DFT results

Crystal, Symmetry, System, Theory, Remark, Solution energy (without zero-point energy) [eV], Solution energy (with zero-point energy) [eV]
IrSi, Pnma, "interstitial Br, most stable site, Br takes a site of Si and pushes that atom out, Br next to 6 Ir and 3 Si, host Si displaced off the lattice sites, Br taken from Br2 gas", r2SCAN, "not checked against measurements; the lowest interstitial has a host atom off its site, which may take a high barrier to reach; the small cell strains the interstitial, raising its energy", 5.82, 5.84